DFT results

Formula, Symmetry, System, Method, Remark, Result
low-density amorphous InGaZnO4 (5.24 g/cm³), -, "In atom (neighbours O at 1.98, 2.06, 2.11 and 2.20 Å; nearest metal Ga at 3.34 Å; 4.55 Å from the defect) at an O vacancy (charge +1; the missing O was bonded to 2 Ga and 2 Zn; nearest metals Ga at 1.7 Å, Ga at 1.9 Å, Zn at 2.5 Å, Zn at 3.3 Å and Zn at 3.7 Å)", LAK on r2SCAN geometries, not checked against measurements; a learned potential made the glass; the isotropic part lacks core polarization; this form is never the stable one in HSE06, Fermi contact term for ¹¹⁵In 63.4 MHz; ¹¹⁵In hyperfine coupling tensor principal component (smallest in magnitude) 60.5 MHz; ¹¹⁵In hyperfine coupling tensor principal component (intermediate in magnitude) 61.4 MHz; largest-magnitude principal value of the ¹¹⁵In hyperfine tensor 68.4 MHz
clean 2×1-reconstructed Si(001) surface with one P atom at the nearest like surface site to which the reaction site is not bonded, -, "reaction PH3(g) → PH2* + H* (dissociative adsorption) at the two atoms of one dimer (bare Si and bare Si), slab model with a 2.36 nm² lateral cell", r2SCAN+rVV10, -, "zero-point vibrational contribution to the energy of the activated complex, relative to the separated reactants 0.00 eV; ZPE correction to the reaction energy, separated reactants → product 0.06 eV"
amorphous SiO2 with 4.1 OH per nm², -, "reaction O-H* + HfCl4 → O-HfCl3* + HCl at a full inhibitor layer of benzotriazole (bound by benzotriazole + OH* → C6H4N3* + H2O; 2.1 per nm²), 1.45 nm² cell", rev-vdW-DF2//r2SCAN+rVV10, not checked against measurements; one patch of a glass that a learned potential made; the slab has a lower form, "ETS − E(separated reactants) -0.10 eV; ΔE‡ (from the adsorbed state) 0.81 eV; TS energy on the inhibited surface relative to that on the uninhibited surface, each at its best site 0.37 eV; E(adsorbed products) − E(separated reactants) -0.15 eV; energy of the separated products relative to the separated reactants 0.00 eV"
H adatom on Ru(0001) precovered with 13.8 H atoms per nm², -, slab area 1.02 × 10⁻¹⁴ cm² per cell, r2SCAN+rVV10//rev-vdW-DF2, the same calculation in rev-vdW-DF2 missed its lab check on clean surfaces, formation energy E_f with respect to gaseous H2 -0.60 eV; ΔE_ads relative to the clean surface (positive = weaker adsorption) 0.13 eV
O interstitial near the amorphous HfO2/amorphous InGaZn4O7 interface, -, "0.5 Å into the amorphous InGaZn4O7 from interface 1, bonded to 1 Ga + 1 Hf + 1 O at charge 0, bonded to 1 Ga + 1 Hf + 2 Zn at charge -2", HSE06 hybrid DFT, one site in one model; shallow levels aren't counted, equilibrium charge state for EF = E_VBM of a-InGaZn4O7 0.00 e; thermodynamically stable charge state for EF at the a-InGaZn4O7 CBM -2 e
β-Si3N4(0001) with 6.0 OH and 6.0 NH per nm², -, "reaction aniline → NHPh* + H* (by N-H scission, opening one of the surface's Si-N bonds), 1.50 nm² cell, gas at 10 Pa", transition-state theory on ωB97M-V//r2SCAN+rVV10, r2SCAN+rVV10 missed its lab check on sticking probabilities; the slab has a lower form; with estimated vibrations, base-10 logarithm of the unimolecular rate constant from the adsorbed state in s⁻¹ at 250 °C -15.2
"unbroken, regular Si-O bond in the vicinity of the a-SiO2-on-a-InGaZnO4 interface (model no. 2)", -, "2.1 Å into the amorphous SiO2 from interface 1, total charge 0, reaction: Si-O + NH3 → Si-NH2 + H-O", r2SCAN + harmonic transition-state theory, "one path at one site in one model; may include a change elsewhere in the stack; only H's modes are counted, with one too many at the saddle; no tunnelling; not checked against measurements", hydrogen/deuterium rate ratio of the forward reaction at 125 °C 1.8; hydrogen/deuterium rate ratio of the forward reaction at 400 °C 1.4; deuterium kinetic isotope effect (kH/kD) for the backward reaction at 125 °C 1.5; deuterium kinetic isotope effect (kH/kD) for the backward reaction at 400 °C 1.3
pristine Mo(110), -, "ordered monolayer of the carboxylic acid C12H24O3 (R-COOH → RCOO* + ½ H2, R = 11-hydroxyundecyl), coverage 4.09 molecules nm⁻², 2 per surface cell", r2SCAN+rVV10 on rev-vdW-DF2 geometries, "this kind of calculation missed its lab check; such changes were mostly too negative; a carboxylate has bent over, and binds through its carbon too", WF shift vs. uncoated substrate -1.37 eV
polar orthorhombic (Pca21) Hf0.5Zr0.5O2 with Y on 6.25% of the cation sites and compensating vacancies on 1.56% of the O sites, -, "(111) film at +2% biaxial strain, one quasi-random Hf15Zr15Y2O63 cell", r2SCAN+rVV10, not checked against measurements, a-axis lattice parameter 5.302 Å; b-axis lattice constant 5.099 Å; unit-cell dimension along the c axis 5.125 Å
gas-phase DEA reaction V(SiH3)Cl3 + e⁻ → V(SiH3)Cl2 + Cl⁻, -, -, B2GP-PLYP-D3(BJ)//ωB97X-D3(BJ), not checked against measurements; spin-contaminated, thermochemical threshold at 0 K -0.09 eV
Ir_2 on ML 1T-HfS2, -, "putative ground state, reactive adsorption included", HSE06+D3(BJ)//r2SCAN+rVV10, "the same calculation in r2SCAN+rVV10 missed its lab check; it reacts with the surface, and a lower structure may well be missing", Eb = [n E_adatom/slab − E_cluster/slab − (n − 1) E_slab]/n 1.13 eV; Eb/n relative to isolated gas-phase atoms (positive = bound) 5.87 eV
4H-SiC, -, "cobalt interstitial, ground-state structure at each charge state q", HSE06 hybrid DFT, not checked against measurements, "lowest diagonal component of the elastic dipole tensor in its principal axes, for charge state -1 and a Fermi level at the valence band edge (positive if it swells the crystal) 9.6 eV; middle of the three eigenvalues of the elastic dipole P, charge state q = -1, Fermi level pinned at the VBM, P > 0 for expansion 9.6 eV; largest principal value of the elastic dipole tensor in charge state -1 with the Fermi level at the VBM (positive for lattice expansion) 14.2 eV"
In-Zn-O in the amorphous phase (In:Zn at. ratio 1:5), -, "O atom (bonded to 4 Zn; 3.51 Å from the defect) at interstitial H (charge +1; as a hydroxyl; nearest metals Zn at 2.5 Å, Zn at 2.5 Å, Zn at 2.5 Å, Zn at 2.6 Å and Zn at 2.7 Å)", HSE06 on r2SCAN geometries, such values missed their lab check; a learned potential made the glass, ¹⁷O quadrupolar coupling constant C_Q -2.46 MHz
W at the Rh(111)/β-Si3N4(0001) coincidence interface, -, "area per solute 1.56 nm², supercell with 25:3 surface cells, rotation angle 30°, in-plane strains in Si3N4 of 2% and 2%", DFT (PBEsol), "the same calculation in r2SCAN missed its lab check; an idealized interface, with no sites tried inside the Si3N4", "Rice-Wang change in work of separation per solute atom, solute on the Rh fracture surface (negative if embrittling) -0.18 eV"
"amorphous mixed oxide of indium, gallium and zinc in the atomic proportions 5:1:3", -, "O atom (bonded to 3 In; 2.93 Å from the defect) at interstitial H (charge -1; as a hydroxyl; nearest metals Zn at 2.6 Å, In at 2.6 Å, Zn at 3.0 Å, In at 3.0 Å and In at 3.2 Å)", r2SCAN meta-GGA, "not checked against measurements; a learned potential made the glass; it may ionize in a larger cell; metals trap two of the electrons, and in HSE06 such forms are almost never as stable as charge +1; includes a lasting rearrangement of the glass; without the cell's charged background, about 0.2 eV higher per unit of positive charge; with the core hole its sign may differ", "initial-state contribution to the O 1s binding energy shift from the average over O atoms in the defect-free film -0.92 eV; ΔEB(O 1s, initial state) with respect to the same site in the defect-free cell -0.07 eV"
an isolated pair of neutral Ni and Sb atoms, -, "lowest electronic state found, head-on collision, by centre-of-mass energy", scalar-relativistic MP2, "not checked against measurements; far from CCSD(T), as second order isn't enough", distance of closest approach r0 at E = 1 eV 1.701 Å; distance of closest approach r0 at E = 3 eV 1.654 Å; distance of closest approach r0 at E = 10 eV 1.533 Å
"2×1-reconstructed Si0.5Ge0.5(100) surface, one F per dimer atom", -, "etch step H(g) → H (on the site's own Si), with the surface's Ge-Si parted (the first reaction of H• near the Si-Ge dimer bond of (*Ge)2(*GeF)SiF), initial first coordination shell of one Si: F at 1.59 Å and Ge at 2.38, 2.39, 2.46 Å, in-plane cell area 1.22 nm²", r2SCAN+rVV10, its electronic state is in doubt; one random arrangement of the alloy, new silicon–hydrogen bond length in the product 1.49 Å
m-HfO2(-111) with surface chlorine in both bridging (6.9 nm⁻²) and terminal (2.3 nm⁻²) positions, -, "bis(ethylcyclopentadienyl)ruthenium adsorbed, 1.31 nm² of surface per supercell", r2SCAN+rVV10, includes the strain of a crowded layer, change in the cell's dipole moment on adsorption (positive if its positive end points outward) 0.09 e Å; ZPVE contribution to the adsorption energy 0.01 eV; harmonic adsorption entropy at 250 °C and 1 bar -182 J/(mol K)
δ-phase ZnCl2(100), -, "reaction Zn* + 2 Cl* + PMe3(g) → Zn vacancy + ZnCl2(PMe3)(g) at a top Zn atom (originally bonded to 4 Cl), periodic surface cell, 1.82 nm² in area", rev-vdW-DF2//r2SCAN+rVV10, not checked against measurements, overall reaction energy per removed atom 1.25 eV
gas-phase reaction Fe(CO)4(N2) → Fe(CO)3(N2) + CO, -, -, ωB97M(2)//PBE0-D3(BJ), this method missed its lab check; far from the other functionals; a ground state's spin is unsure, "bond dissociation enthalpy, ΔH_298 214.4 kJ mol⁻¹"
gaseous SnH3(OMe), -, name: trihydrido(methoxo)tin, ωB97X-D3(BJ), -, "net Hirshfeld charge on the Sn atom 0.50 e; min. Hirshfeld charge, single terminal H on central Sn -0.08 e; most positive charge from Hirshfeld population analysis for a terminal hydrogen attached to the tin centre -0.07 e; charge on the MeO ligand from Hirshfeld population analysis -0.26 e"
gas-phase DEA reaction InOF + e⁻ → InF + O⁻, -, -, B2GP-PLYP-D3(BJ)//ωB97X-D3(BJ), not checked against measurements, thermochemical threshold at 0 K 0.61 eV
the gas-phase ion-pair formation e⁻ + RuCpEt(CO) → RuEt(CO)⁺ (rearranged) + Cp⁻ + e⁻, -, -, B2GP-PLYP-D3(BJ)//ωB97X-D3(BJ), not checked against measurements; a ground state's spin is unsure, thermochemical threshold at 0 K 9.56 eV
Al3Ir, P63/mmc, "chemical (antisite) disorder, degree of long-range order η = 0.75, 1 for perfect order, 0 for a random alloy, no lattice vibrations, isotropic average", PBEsol + Kubo-Greenwood, not checked against measurements; the perfect host distorts too; the lattice partly rebuilt itself on relaxing, residual (zero-temperature) resistivity 208 micro-ohm cm